Calculated properties

ordered Mg0.25Cd0.25Zn0.5S [P3m1] (+0.75% biaxial strain in the (0001) plane) was studied in DFT (r2SCAN), where its conduction-band effective mass equals 0.21 m_0.
the Al-Zn compound AlZn [P-6m2] was studied in DFT (PBE), where its cell volume per atom equals 16 Å^3/atom.
ordered MoSe0.5Te1.5 [P3m1] (-1% biaxial strain in the (0001) plane) was studied in hybrid DFT (HSE06), where its computed smallest valence-to-conduction band gap at the same k-point equals 1.350 eV.
the tantalum molybdenum nitride TaMoN2 [P3m1] was studied in PET-OMAD-S (machine-learned potential), where its bulk modulus equals 332 GPa.
Within DFT (PBEsol), the copper oxide Cu2O [Pn-3m] (-1.5% uniaxial strain along [111]) is found to have a lattice constant a of 4.231 angstrom, a theoretical density of 6.275 g/cc, a mean nearest-neighbour (NN) spacing of 1.832 angstrom, a shortest center-to-vertex distance in the O coordination polyhedron of 1.831 angstrom, a largest O–ligand distance in the first coordination shell of 1.833 angstrom and an average strain perpendicular to the loading direction of 0.715 %. In experiments on unstrained Cu2O (cubic, Pn-3m), the density is 6 g/cm³ (298 K). In experiments on unstrained Cu2O (cuprite, Pn-3m), a = 4.27 Å.
Pb6S5Se [C2/m] (-1.5% biaxial strain in the (100) plane) was studied in DFT (PBEsol), where its total energy per atom referenced to zero strain equals 4.253 meV atom⁻¹ and its ⟨σ_∥⟩ (tension positive) equals -1.733 GPa.
TiSiC2 [P63mc] was studied in DFT (PBEsol), where its lattice constant a equals 3.226 angstrom, its cell parameter along the c axis equals 10.29 angstrom, its theoretical density equals 3.580 g/cc and its mean nearest-neighbour (NN) spacing equals 1.916 angstrom.
Within DFT (PBEsol), the copper manganese oxide CuMnO2 [P-1] (+2.4% biaxial strain in the (100) plane) is found to have a magnetic moment per atom of 0.0 Bohr magnetons per atom.
Sr6Ru2MnO12 [C2/m] was studied in DFT (r2SCAN), where its largest local spin magnetic moment μ_spin equals 3.580 Bohr magnetons.
Within HSEsol, diamond-cubic Ge [Fd-3m] is found to have a computed smallest valence-to-conduction band gap at the same k-point of 0.718 eV.
Within DFT (PBEsol), ordered Al0.25Ga0.75N [Pm] is found to have an energy difference ΔE with respect to the Cm arrangement having 42% dissimilar-atom pairs of -0.442 meV atom⁻¹.
Zr5Nb3 [Pm] was studied in DFT (PBEsol), where its D(E) averaged from about 0.2 eV below to about 0.2 eV above E_F equals 1.248 states/eV per atom.